Computed values

crystal	symmetry	functional	formation energy per atom [eV per atom]
Sc2Zr2N3	C2/m	r2SCAN	-1.77